Crystal  Symmetry  Case  Functional  Result
Sn3Si7  I-4m2  -1.5% biaxial strain in the (001) plane  DFT (r2SCAN)  length of lattice vector a 4.000 Å; c-axis lattice parameter 29.48 Å; density ρ 3.892 g/cm³; ⟨dNN⟩ 2.455 Å; shortest Si–neighbor distance in the first coordination shell 2.387 Å; longest Si bond length in the first coordination shell 2.549 Å
YTiPtPd  F-43m  -  vdW-DF2  lowest optical-branch frequency at the BZ center (negative for an imaginary mode) 50.09 cm-1
LaSc4P4As  Imm2  -  DFT (PBEsol)  cell volume per atom 20.2 A^3/atom
LaTeBr  P4/nmm  on the lattice of LaTeCl  revTPSS  calculated energy band gap 0.29 eV